Calculated properties

reaction Ru(cod)(CO)2* → Ru(CO)2* + cod* on Ru(0001), cod: 1,5-cyclooctadiene | r2SCAN+rVV10//rev-vdW-DF2 (remark: the same calculation in rev-vdW-DF2 missed its lab check; a much lower path may exist; DFT didn't follow the whole path; the saddle is mainly another motion than the bond's breaking) | activation barrier from the adsorbed reactant: 1.86 eV
H-transfer step from adsorbed CH3CH(CH2)OH to the Rh(111) surface, CH3CH(CH2)OH* → CH3CH(CH)OH* + H* | optB88-vdW//rev-vdW-DF2 (remark: the same calculation in rev-vdW-DF2 missed its lab check) | activation barrier from the adsorbed reactant: 0.45 eV
H-transfer step from adsorbed CH2NC(CH3)NC to the Ni(111) surface, CH2NC(CH3)NC* → CHNC(CH3)NC* + H* | rev-vdW-DF2 (remark: this method missed its lab check) | activation barrier from the adsorbed reactant: 0.50 eV
reaction Ti(N(CH3)2)Cl* → TiCl* + N(CH3)2* on Si-terminated C49-TiSi2(021) (axes a < c < b) | rev-vdW-DF2 (remark: this method missed its lab check) | activation barrier from the adsorbed reactant: 0.29 eV
formation of C* and CCCCC* from open-chain C6* on the Si-terminated Mo3Si(110) slab, chain-C6: a chain of bare carbon atoms | r2SCAN+rVV10//rev-vdW-DF2 (remark: the same calculation in rev-vdW-DF2 missed its lab check) | activation barrier from the adsorbed reactant: 1.05 eV
surface reaction Al(N(CH3)2)(C2H5)2(ads) → Al(C2H5)2(ads) + N(CH3)2(ads) on Al3Sc(111), Al/Sc-terminated | r2SCAN+rVV10//rev-vdW-DF2 (remark: the same calculation in rev-vdW-DF2 missed its lab check) | activation barrier from the adsorbed reactant: 0.63 eV | energy of the transition state relative to the gas-phase reactant: -1.34 eV
Al(N(CH3)2)(acac)* → Al(N(CH3)2)* + acac* on Al/Co-terminated CoAl(110), acac: acetylacetonate | RPBE//rev-vdW-DF2 (remark: DFT didn't follow the whole path) | activation barrier from the adsorbed reactant: 1.61 eV
splitting of chemisorbed CH3CCH into adsorbed CH3CC and a hydrogen adatom on Si-terminated MoSi2(112) with the tetragonal structure | r2SCAN+rVV10//rev-vdW-DF2 (remark: the same calculation in rev-vdW-DF2 missed its lab check) | activation barrier from the adsorbed reactant: 0.95 eV | energy of the transition state relative to the gas-phase reactant: -1.39 eV
Mo(CO)6* → Mo(CO)5* + CO* on Mo(110) precovered with 4.6 O atoms/nm², lateral cell area: 1.75 nm² | rev-vdW-DF2 (remark: this method missed its lab check on clean surfaces' barriers) | activation barrier from the adsorbed reactant: 0.31 eV | energy of the transition state relative to the gas-phase reactant: -3.89 eV | energy of the transition state less that on the clean surface, both relative to the gas: 0.72 eV
H-transfer step from adsorbed CH3C(CH)OH to the Ir(111) surface, CH3C(CH)OH* → CH3C(C)OH* + H* | rev-vdW-DF2 (remark: this method missed its lab check) | activation barrier from the adsorbed reactant: 0.10 eV
Al(C2H5)3_ads → Al(C2H5)2_ads + C2H5_ads on CuAl2(001) (θ phase, Al termination, 21.9 preadsorbed Cu/nm²), lateral cell area: 1.46 nm² | RPBE//rev-vdW-DF2 (remark: the surface itself rearranges; the layer rearranges into a lower form than its reference; an adsorbed state may be short-lived; the layer has a lower arrangement that the search missed; counts from the reactant's rearranged layer; the layer is metastable) | activation barrier from the adsorbed reactant: 0.29 eV
fragmentation of adsorbed CH2NCH2 into CH2N and CH2 adspecies on Si-terminated NiSi2(111) | RPBE//rev-vdW-DF2 | activation barrier from the adsorbed reactant: 1.20 eV
the reaction CCCCC* → CCC* + C2* on Al-terminated RuAl(100) | r2SCAN+rVV10//rev-vdW-DF2 (remark: the same calculation in rev-vdW-DF2 missed its lab check) | activation barrier from the adsorbed reactant: 1.40 eV
the reaction SiCl2N(C(CH3)(NCH(CH3)2))(CH(CH3)2)* → iPr-amd* + SiCl2* on Ni/Si-terminated NiSi(111), iPr-amd: N,N'-diisopropylacetamidinate | r2SCAN+rVV10//rev-vdW-DF2 (remark: the same calculation in rev-vdW-DF2 missed its lab check) | activation barrier from the adsorbed reactant: 1.00 eV
the reaction AlH2F* → AlH2* + F* on Al/Rh-terminated RhAl(110) | optB88-vdW//rev-vdW-DF2 (remark: the same calculation in rev-vdW-DF2 missed its lab check; the saddle has no imaginary mode on a rigid slab) | activation barrier from the adsorbed reactant: 1.27 eV | energy of the transition state relative to the gas-phase reactant: -1.59 eV
reaction Mo(NH3)(Cp)* → Mo(NH3)* + (Cp)* on Mo/N-terminated β-Mo2N(001) | optB88-vdW//rev-vdW-DF2 (remark: the same calculation in rev-vdW-DF2 missed its lab check; DFT didn't follow the whole path) | activation barrier from the adsorbed reactant: 0.84 eV
reaction cyclo[CH2CH2CH2CHCH]* → cyclo[CH2CH2CHCHCH]* + H* on Si-terminated CoSi2(111) | r2SCAN+rVV10//rev-vdW-DF2 (remark: the same calculation in rev-vdW-DF2 missed its lab check) | activation barrier from the adsorbed reactant: 0.89 eV | energy of the transition state relative to the gas-phase reactant: -0.18 eV
H-transfer step from adsorbed CH3CNCH3 to the Cu(111) surface, CH3CNCH3* → CH3NCCH2* + H* | rev-vdW-DF2 (remark: this method missed its lab check) | activation barrier from the adsorbed reactant: 1.50 eV
elementary step CH3CH(CH2)NCHCNC(CH2)CH3* → CH3CH(CH2)NCHCNC(CH2)CH2* + H* on the Ni-terminated (100) surface of δ-Ni2Si (axes b < a < c) | optB88-vdW//rev-vdW-DF2 (remark: the same calculation in rev-vdW-DF2 missed its lab check) | activation barrier from the adsorbed reactant: 0.98 eV
bond scission in Ta(HI)NI2* to give TaNI2* and HI* on the N-terminated ε-TaN(10-11) slab | rev-vdW-DF2 (remark: this method missed its lab check; the saddle is mainly another motion than the bond's breaking; further bonds break past the saddle) | activation barrier from the adsorbed reactant: 0.23 eV
Br-transfer step from adsorbed WO2Br to the W(110) surface, WO2Br* → WO2* + Br* | rev-vdW-DF2 (remark: this method missed its lab check; an earlier saddle may be higher) | activation barrier from the adsorbed reactant: 0.32 eV